DFT results

[HISS] one H atom captured in an O vacancy in a-InGaZnO_x (In:Ga:Zn = 1:2:1), mean over sites (remark: a learned potential made the glass; not checked against measurements; leaves out levels buried in the valence band, so may be too shallow; some of its traps are shallow in r2SCAN, and may ionise in a larger cell): filled Kohn-Sham defect level relative to the conduction band minimum, charge -1 = -1.69 eV
[B3LYP-D4/C-PCM] the aqueous cleavage of the Si-Si bond of Si(OH)3-SiH2BH3⁻ (a cluster model of boron-doped silicon) by HF, 3 further explicit waters, etchant at 1 mol/L, associative path (remark: this method missed its lab check): Gibbs free energy at 25 °C of the upper point relative to the lower point (points taken from the ωB97M-V barrier) = 187.8 kJ mol⁻¹
[r2SCAN+rVV10//rev-vdW-DF2] O₃* → O₂* + O* on Ir(111) with 9.7 × 10¹⁴ O atoms/cm² present beforehand, 1.03 nm² cell (remark: the same calculation in rev-vdW-DF2 missed its lab check on clean surfaces' barriers; the layer rearranges into a higher form than its reference, and a lower one may exist; the search may have missed a lower arrangement of the layer; the barrier may be too low, as DFT didn't follow the whole path): reverse activation energy relative to the separately adsorbed products = 1.34 eV, apparent activation barrier, referenced to the gas-phase reactant = -1.91 eV
[rev-vdW-DF2] free-standing InSe monolayer with an Al adatom (remark: depends on the cell's size; the same atoms are lower as another defect; not checked against measurements): defect formation energy in the neutral charge state, with the Al chemical potential set by fcc Al = 1.59 eV
[HSE06] cubic Dy₂O₃, C(O) center: shortest C–O bond length, q = +4 = 1.30 Å, C displacement from the ideal lattice site, charge state +4 = 2.23 Å, shortest C–O bond length, q = +3 = 1.40 Å, C displacement from the ideal lattice site, charge state +3 = 2.18 Å, shortest C–O bond length, q = +2 = 1.33 Å, C displacement from the ideal lattice site, charge state +2 = 1.24 Å
[LAK on r2SCAN geometries] low-density a-InGaZnO₄ (ρ = 5.53 g/cm³), O atom (bonded to 2 In and 1 Ga; 2.65 Å from the defect) at an O vacancy (charge +2; the missing O was bonded to 2 In and 1 Ga; nearest metals In at 2.4 Å, In at 2.5 Å, Ga at 2.9 Å, Ga at 3.0 Å and Zn at 3.1 Å) (remark: such values missed their lab check; a learned potential made the glass): nuclear quadrupole coupling constant C_Q of ¹⁷O = 4.46 MHz
[HSE06] SrPtSn [Pnma], r2SCAN structure, axes b < a < c: a-axis ρ₀λ figure of merit in the constant-mean-free-path approximation = 32.0 ×10⁻¹⁶ Ω m², ρ₀λ product along b (constant mean free path approximation) = 20.2 ×10⁻¹⁶ Ω m², resistivity–mean free path product for transport along c, constant-λ approximation = 22.5 ×10⁻¹⁶ Ω m², ρλ product (constant mean free path, from the direction-averaged conductivity) = 24.0 ×10⁻¹⁶ Ω m²
[scalar-relativistic r2SCAN] an isolated pair of neutral Mo and Tc atoms, lowest electronic state found, positive if the Tc end is positive: dipole moment at a separation of 0.3 Å = 0.09 D, dipole moment at a separation of 0.35 Å = 0.66 D, dipole moment at a separation of 0.4 Å = 0.19 D, dipole moment at a separation of 0.45 Å = -0.22 D, dipole moment at a separation of 0.5 Å = -0.68 D, dipole moment at a separation of 0.6 Å = -1.09 D
[r2SCAN+rVV10] OSG (SiCOH) with two methyl groups per three Si atoms (modeled as Si₂₇C₁₈O₄₅H₅₄), one He atom, at one cell's bottleneck, centred 1.88 Å from the nearest atom of the undisturbed glass, closest contact He to H 2.03 Å (remark: the glass is a bond-switching model): diffusion jump length λ = 5.1 Å, max. net displacement of a matrix atom in the diffusion jump = 0.1 Å, diffusion barrier of that individual hop from its less stable site, with coarser settings = 0.17 eV, energy barrier for that single jump from its lower-energy side at coarser settings = 0.20 eV
[ωB97X-D3(BJ)] gaseous NHCl⁺, triplet, cation of: chlorohydridonitrogen (remark: a ground state's spin is unsure): N–H interatomic distance = 1.034 Å, N–Cl interatomic distance = 1.515 Å, Cl–N–H interatomic angle = 135 degrees
[r2SCAN on HSE06 geometries] 4H-SiC [P63mc], interstitial H next to interstitial H, 4H polytype, charge -1, spin 1/2, about C1 symmetry (remark: this charge is never the stable one): total carbon spin population = 0.36 electrons, total hydrogen spin population = 0.45 electrons, total silicon spin population = 0.18 electrons
[r2SCAN+rVV10] BMe3 adsorbed on fluorinated α-Al2O3(0001), with 15.3 bridging F per nm², coverage 0.73 per nm², intact: q_ads (Bader, net) = 0.02 e, VL shift upon adsorption = -0.02 eV
[r2SCAN on HSE06 geometries] α-quartz GeO₂, Va(O) center, charge +1, spin 1/2, about C1 symmetry, nucleus: Ge with 4 O at 1.74 to 1.75 Å, 3.18 Å from the atom with the most spin (remark: this charge is never the stable one): ⁷³Ge NQCC (eQV_zz/h) = 7.89 MHz, net spin within the atom's Voronoi cell = 0.014 electrons
[optB88-vdW//rev-vdW-DF2] Ta(N(CH₃)₂)4 on Si-terminated TaSi₂(101̄2) (remark: the same calculation in rev-vdW-DF2 missed its lab check): ΔE_form (ref. Ta(s), CH₄(g), NH₃(g), H₂(g)) = 4.45 eV
[CCSD(T)//ωB97X-D3(BJ)] non-resonant production of the W⁺/O⁻ ion pair by electron impact on gaseous WO (remark: not checked against measurements; some of this molecule's thresholds have a large triples correction; includes a large, rough spin-orbit shift; a ground state's spin is unsure): reaction threshold energy from thermochemistry at 0 K = 13.65 eV
[transition-state theory on ωB97M(2)//PBE0-D3(BJ)] gas-phase reaction Ta(NEt2)5 + H2O → Ta(NEt2)4(OH) + HNEt2 (remark: not checked against measurements; the reactants first form a complex; the barrier from the reactants' complex may be much higher): log10 of the effective first-order rate constant in s⁻¹ for 100 Pa of coreactant at 200 °C = 1.0, log10 of the effective first-order rate constant in s⁻¹ for 100 Pa of coreactant at 300 °C = 1.1, log10 of the effective first-order rate constant in s⁻¹ for 100 Pa of coreactant at 400 °C = 1.2
[PBE0-D3(BJ)//ωB97X-D3(BJ)] the gas-phase dissociative electron attachment e⁻ + Mg(iPr)Cl → MgCl⁻ + iPr (remark: not checked against measurements): reaction threshold energy from thermochemistry at 0 K = 0.48 eV
[B2GP-PLYP-D3(BJ)//ωB97X-D3(BJ)] reaction MnBr₃(g) + e⁻ → MnBr₂(g) + Br⁻(g) (remark: not checked against measurements): reaction threshold energy from thermochemistry at 0 K = -2.28 eV
[RPBE + harmonic transition-state theory on rescaled r2SCAN geometries and vibrations] Pd [Fm3̄m], Oᵢ diffusion, under 1 bar each of H2O and H2, as if the solution stayed dilute and no compound formed (remark: the same calculation in r2SCAN missed its lab check on diffusivities; run without spin, though r2SCAN would give the crystal moments): log₁₀ of the permeability Φ (atoms m⁻¹ s⁻¹) at 100 °C = -31.1, log₁₀ of the permeability Φ (atoms m⁻¹ s⁻¹) at 400 °C = -8.0, log₁₀ of the permeability Φ (atoms m⁻¹ s⁻¹) at 800 °C = 2.8
[transition-state theory on optB88-vdW//r2SCAN+rVV10] pristine Mo(110), tricarbonyl(trimethylenemethane)ruthenium adsorbed on a full inhibitor layer of pyridine (bound by pyridine → C5H4N* + ½ H2; 4.6 per nm²), 1.54 nm² cell, gas at 10 Pa (remark: not checked against measurements; with estimated vibrations): log10 of the equilibrium fractional coverage by the intact molecule at 250 °C, ignoring reactions = -8.5
[r²SCAN] Si-I, Clᵢ center, charge +1 (remark: rough, as an atom is too loosely held to be harmonic): Cl–Si bond-stretching force constant (2 nearest Si neighbours) = 8.7 eV/Å², spring constant for stretching between chlorine and the 3rd to 4th closest silicon atoms = 2.4 eV/Å²
[r2SCAN + Boltzmann transport with a constant mean free path] ScNi₂Si₂ [I4/mmm], r2SCAN structure (remark: this method missed its lab check): Hall carrier density at 295 K from the absolute value of the average Hall coefficient = 9.75 ×10²² cm⁻³, Hall mobility at 295 K divided by the mean free path in nm = 0.701 cm²/(V s)
[r2SCAN on r2SCAN+rVV10 geometries] a free-standing (001) film of 6 cation layers cut from brookite (Pbca) TiO2, indexed on a 9.2 × 5.4 × 5.1 Å cell, in-plane lattice relaxed, with areas as cut, bare (remark: not checked against measurements; these methods wrongly put other TiO2 phases below rutile): energy with the rutile-structured bulk (P42/mnm) taken as zero = 265.3 meV per cation, bulk energy of the corresponding polymorph with respect to rutile (P42/mnm) = -28.7 meV per cation
[r2SCAN+rVV10] clean C54-TiSi₂(001), surface Ti atom (bonded to 8 Si, and to Cl of the adsorbate; 0.1 Å above the adsorbate-free surface's top heavy atom) beside reacted MoO2Cl2 (split into ClMoO2 (on Si and Ti) and Cl (on Ti)), coverage 0.64 per nm² (remark: the thin slab distorts; the surface is metastable, as it has a lower form; other products may be lower): shortest Ti–Si bond length = 2.63 Å, longest Ti–Si bond length = 2.93 Å, bond length between surface Ti and adsorbate Cl = 2.28 Å